DFT results

An In atom (bonded to 5 O and 2 H; to 6 O without the defect; 2.02 Å from the defect) at an O vacancy holding two H (charge 0; as two H on metals; the missing O was bonded to 4 In; nearest metals In at 2.0 Å, In at 2.2 Å, In at 2.3 Å, In at 2.4 Å and In at 3.3 Å) in In2O3 in the amorphous state was studied in r2SCAN (remark: such values missed their lab check, which had only other elements; a learned potential made the glass), where its quadrupole coupling C_Q of ¹¹⁵In equals -95 MHz and its field-gradient asymmetry η equals 0.77.

An In atom (neighbours O at 2.08, 2.14, 2.20, 2.28 and 2.30 Å; H at 1.91 Å; nearest metal Zn at 2.99 Å; 1.91 Å from the defect) at interstitial H (charge -1; as H on metal; nearest metals In at 1.9 Å, In at 2.0 Å, Zn at 2.9 Å, In at 3.1 Å and In at 3.1 Å) in amorphous indium-zinc oxide (2:1 In:Zn) was studied in r2SCAN (remark: such values missed their lab check, which had only other elements; a learned potential made the glass; usually not the lowest form at this charge), where its quadrupole coupling C_Q of ¹¹⁵In equals 221 MHz and its field-gradient asymmetry η equals 0.61.

Within r2SCAN, an In atom (bonded to 5 O; 3.43 Å from the defect) at an O vacancy holding one H (charge -1; as H on metal; the missing O was bonded to 2 In and 1 Ga; nearest metals In at 1.9 Å, In at 2.0 Å, Ga at 2.8 Å, In at 3.4 Å and In at 3.4 Å) in amorphous indium-gallium oxide (2:1 In:Ga) (remark: such values missed their lab check, which had only other elements; a learned potential made the glass; it may ionize in a larger cell; metals trap two of the electrons, and in HSE06 such forms are almost never as stable as charge +1; includes a lasting rearrangement of the glass) is found to have a quadrupole coupling C_Q of ¹¹⁵In of -270 MHz and a field-gradient asymmetry η of 0.35.

Within HSE06 on r2SCAN geometries, an In atom (with a share of the trapped electrons; neighbours O at 2.18, 2.18, 2.19 and 2.37 Å; nearest metal Ga at 2.68 Å; 1.85 Å from the defect) at an O vacancy holding one H (charge -1; as H on metal; the missing O was bonded to 1 In, 2 Ga and 1 Zn; nearest metals Ga at 1.8 Å, In at 1.9 Å, Ga at 2.3 Å, Zn at 2.3 Å and Ga at 3.5 Å) in amorphous In-Ga-Zn oxide (In:Ga:Zn = 3:2:1) (remark: such values missed their lab check, which had only other elements; a learned potential made the glass; metals trap two of the electrons, and in HSE06 such forms are almost never as stable as charge +1) is found to have a quadrupole coupling C_Q of ¹¹⁵In of -254 MHz and a field-gradient asymmetry η of 0.32.

An In atom (bonded to 6 O; to 7 O without the defect; 3.69 Å from the defect) at an O vacancy holding one H (charge +1; as H on metal; the missing O was bonded to 1 In and 2 Zn; nearest metals Zn at 1.8 Å, Zn at 1.9 Å, In at 2.0 Å, In at 3.2 Å and In at 3.7 Å) in amorphous indium-zinc oxide (5:1 In:Zn) was studied in r2SCAN (remark: such values missed their lab check, which had only other elements; a learned potential made the glass; the sign means little, as η is near 1), where its quadrupole coupling C_Q of ¹¹⁵In equals -243 MHz and its field-gradient asymmetry η equals 0.99.

Within LAK on r2SCAN geometries, an In atom (neighbours O at 2.09, 2.26, 2.27, 2.29, 2.31 and 2.34 Å; nearest metal Ga at 3.08 Å; 3.84 Å from the defect) at an O vacancy (charge +2; the missing O was bonded to 2 In and 1 Ga; nearest metals Ga at 1.8 Å, In at 2.0 Å, In at 2.5 Å, In at 3.4 Å and Zn at 3.5 Å) in amorphous phase of In-Ga-Zn-O with 3:1:1 cation stoichiometry (remark: such values missed their lab check, which had only other elements; a learned potential made the glass; includes a lasting rearrangement of the glass; the sign means little, as η is near 1) is found to have a quadrupole coupling C_Q of ¹¹⁵In of 167 MHz and a field-gradient asymmetry η of 0.93.